Computed values

monoclinic UO2(OH)2·H2O in Cc, monoclinic was studied in r2SCAN+rVV10, where its density equals 4.71 g/cm3 and its cohesive energy Ec equals 4.86 eV/atom. As measured, UO3(H2O)2 (schoepite) has a density of 4.83 g/cm³.
Within r2SCAN+rVV10, hexagonal EuHgPb in P63mc, hexagonal is found to have a density of 10.92 g/cm3, an energy relative to competing phases of -16 meV per atom, a cohesive energy Ec of 2.68 eV/atom and an electronic density of states at the Fermi level N(EF) of 0.15 per eV per atom.
trigonal F6SnTl2 in P-3m1, trigonal was studied in r2SCAN+rVV10, where its density equals 7.27 g/cm3, its energy relative to competing phases equals -67 meV per atom and its cohesive energy Ec equals 3.99 eV/atom.
AgS4 in C2/c was studied in PBE, where its density equals 2.54 g/cm3, its energy relative to competing phases equals 55 meV per atom and its cohesive energy Ec equals 2.92 eV/atom.
Within r2SCAN, CsCu2H3 in Cmcm is found to have a density of 4.20 g/cm3, an energy relative to competing phases of 33 meV per atom and a cohesive energy Ec of 2.68 eV/atom.
Within r2SCAN, tetragonal Os2Te3W in P4/mmm, tetragonal is found to have a density of 11.18 g/cm3, an energy relative to competing phases of 1595 meV per atom, a cohesive energy Ec of 3.69 eV/atom and an electronic density of states at the Fermi level N(EF) of 1.07 per eV per atom.
Within r2SCAN+D4, hexagonal Br6Li3Mo in P-62m, hexagonal is found to have a density of 4.17 g/cm3 and an energy relative to competing phases of 17 meV per atom.
orthorhombic Cl8CrCs4In in Cmmm, orthorhombic was studied in r2SCAN+U, where its density equals 3.36 g/cm3.
Within PBE, tetragonal K2Mn2O3 in P42/nnm, tetragonal is found to have a density of 3.14 g/cm3, an energy relative to competing phases of 148 meV per atom and a cohesive energy Ec of 3.99 eV/atom.
Within r2SCAN, CsRbAu2 in C2/c is found to have a density of 6.70 g/cm3, an energy relative to competing phases of 22 meV per atom and a cohesive energy Ec of 2.39 eV/atom.
Within r2SCAN, monoclinic CuLu2PS2 in C2, monoclinic is found to have a density of 6.93 g/cm3 and a cohesive energy Ec of 5.32 eV/atom.
orthorhombic hafnium oxide (HfO2) in Pca21, orthorhombic was studied in r2SCAN, where its density equals 10.47 g/cm3 and its cohesive energy Ec equals 7.80 eV/atom. In experiments on HfO2 (phase not stated), the cohesive energy is 7.815 eV per atom (heats of formation). In experiments on HfO2 (tetragonal, P42/nmc), the density is 10.1 g/cm³.
Within r2SCAN+U, orthorhombic AsClCo2O3 in Ama2, orthorhombic is found to have a density of 3.38 g/cm3.
tetragonal GeMnNi2 in I4/mmm, tetragonal was studied in r2SCAN, where its density equals 8.43 g/cm3, its energy relative to competing phases equals 11 meV per atom, its cohesive energy Ec equals 4.40 eV/atom and its electronic density of states at the Fermi level N(EF) equals 0.38 per eV per atom.
triclinic Hf6N2O9 in P1, triclinic was studied in PBE, where its density equals 9.70 g/cm3, its energy relative to competing phases equals 36 meV per atom and its cohesive energy Ec equals 7.59 eV/atom.
hexagonal CaEu2Te3 in P6322, hexagonal was studied in r2SCAN, where its density equals 5.73 g/cm3, its energy relative to competing phases equals 69 meV per atom, its cohesive energy Ec equals 4.09 eV/atom and its electronic density of states at the Fermi level N(EF) equals 0.04 per eV per atom.